First-principles data

According to r²SCAN+rVV10, monoclinic (P21/c) HfO2 with Sc on 6.25% of the cation sites and compensating vacancies on 1.56% of the O sites (clamped to the polar phase's (111) plane at -1% biaxial strain, in its own lowest orientation, one quasi-random Hf30Sc2O63 cell) (remark: the monoclinic phase is strongly distorted) has an average Bader charge per Sc atom of 2.11 e, an average Bader charge per Hf atom of 2.73 e and an average Bader charge per O atom of -1.36 e.

According to r²SCAN ΔSCF on r²SCAN+rVV10 geometries, a surface Ni atom (bonded to 4 Si, and to Cl of the adsorbate; 0.2 Å above the adsorbate-free surface's top heavy atom; one of 2 alike) beside reacted MoOCl4 (split into Cl3MoO (on Ni and Si) and Cl (on Si)) on bare NiSi(010), in the setting Pnma, whose b is the shortest axis (coverage 0.89 per nm²) (remark: its lab check passed, but had no case like this; the thin slab distorts; the surface is metastable, as it has a lower form; its calibration, in a metal, may not carry over; other products may be lower) has a Ni 2p3/2 binding energy (referenced to the Fermi level, calibrated to one measured line) of 852.83 eV.

At the r2SCAN meta-GGA level, an In atom (with a share of the trapped electrons; neighbours O at 2.18, 2.22, 2.28 and 2.28 Å; nearest metal Zn at 2.94 Å; 2.71 Å from the defect) at interstitial H (charge -1; as a hydroxyl; nearest metals Zn at 2.4 Å, Zn at 2.4 Å, Zn at 2.6 Å, Zn at 2.7 Å and In at 2.7 Å) in In-Ga-Zn oxide (amorphous, 1:3:6 metal atomic ratio) (remark: such values missed their lab check, which had only other elements; a learned potential made the glass; it may ionize in a larger cell; metals trap two of the electrons, and in HSE06 such forms are almost never as stable as charge +1) shows an indium-115 quadrupolar coupling C_Q of -223 MHz and a η (EFG) of 0.18.

According to RPBE-D3//r²SCAN+rVV10, EtOH adsorbed on hydroxylated β-Ga2O3(010), with 5.8 terminal OH and 5.8 bridging OH per nm² (not dissociated, surface concentration 0.73E14 cm-2) (remark: not checked against measurements) has an adsorption energy E_ads (negative = exothermic) of -0.83 eV.